First-principles data

Crystal, Symmetry, System, Theory, Remark, Result
ordered PbS0.5Se0.5, R-3m, -, PBE, -, volume 28.6 Å^3/atom
Rb2Ni3ZrF12, R-3m, -, r2SCAN, -, magnetic moment 0.11 μ_B/atom
In3PSb2, P3m1, -, PET-OMat-S (machine-learned potential), -, formation energy -0.11 eV per atom
InAl5N5P, P3m1, -, PET-OMAD-S (machine-learned potential), without LO-TO splitting, ω_max(Γ) 794 1/cm
Mn2SSe, P-6m2, -, PBEsol, -, volume 15.9 Å^3/atom
YInAl2N4, Cm, on the lattice of YInGa2N4, HSE06@PBE, -, calculated bandgap 2.31 eV
Cs3Cl2Br, Immm, "-3.6% uniaxial strain along [100], other dimensions held", PBEsol, doubtful, mh* (harmonic average over directions) 1.554 m_0
NaBeAs, F-43m, -, AM05, -, me* 0.36 m_0
InAlS3, C2/m, -, MACE-MPA-0 (machine-learned potential), -, volume 21.5 Å^3/atom
V2NbTa2C5, Immm, -1.2% uniaxial strain along [010], PBE, -, density of electronic states g(E) within roughly 0.2 eV on either side of the Fermi level 0.464 states/eV per atom; energy difference ΔE with respect to the unstrained lattice 3.382 meV/atom; σ_uniaxial (tensile > 0) -8.060 GPa
Ti2NbVSe8, Pmmm, -, PBE, -, density of electronic states g(E) within roughly 0.4 eV on either side of the Fermi level 0.547 states/eV per atom; spin polarization near the Fermi level 33.09 %; largest local magnetic moment (spin contribution) 1.204 μB
Pt2PdNiSi4, Pm, +2% biaxial strain in the (100) plane, PBEsol, -, maximum first-shell bond length around silicon 2.734 angstrom; εzz (z normal to the (100) plane) -1.676 %
Sr3Zr2SnO9, P4/mmm, -, SevenNet-l3i5 (machine-learned potential), without LO-TO splitting, ω_max(Γ) 743 1/cm
SrMgH4, P4/mmm, -, PET-MAD-S 1.6 (machine-learned potential), -, formation energy -0.31 eV per atom
ordered Ga0.25Al0.75As, Pm, -, GFN1-xTB (tight binding), -, volume 22.2 Å^3/atom
HfNbSi4, F222, -, PET-OMat-S (machine-learned potential), -, lowest zone-center optical phonon frequency (negative if imaginary) 139.7 1/cm
TiZr2, P63/mmc, -, LDA, -, density of electronic states g(E) within roughly 0.4 eV on either side of the Fermi level 2.074 states/eV per atom; spin polarization near the Fermi level -1.10 %; largest local magnetic moment (spin contribution) 0.257 μB
InGa2Al3N6, P3m1, "-2.4% biaxial strain in the (10-10) plane, other dimensions held", r2SCAN, -, calculated bandgap 1.89 eV
CaZrO3, Cm, -, r2SCAN, -, me* 1.21 m_0
W2CuAl5, P4/mmm, +1.6% biaxial strain in the (110) plane, EAM (force field), -, energy difference ΔE with respect to the unstrained lattice 4.990 meV/atom; average in-plane stress (tensile positive) 2.985 GPa
LaYSc2O6, Cm, +0.75% uniaxial strain along [100], r2SCAN, -, mh* (harmonic average over directions) 2.278 m_0; energy difference ΔE with respect to the unstrained lattice 0.214 meV/atom; σ_uniaxial (tensile > 0) 0.928 GPa
CuPtInPb, F-43m, -, PBE, -, density of electronic states g(E) within roughly 0.2 eV on either side of the Fermi level 0.535 states/eV per atom; ⟨vF⟩ 7.662 10⁵ m/s
ordered CdSe0.25Te0.75, Cm, -, r2SCAN, -, shortest bond length from Te to its first coordination sphere 2.808 angstrom; maximum first-shell bond length around tellurium 2.851 angstrom
ordered Mg0.5Zn0.5S0.75Se0.25, P3m1, -, GLLB-SC, -, calculated min. direct gap 3.240 eV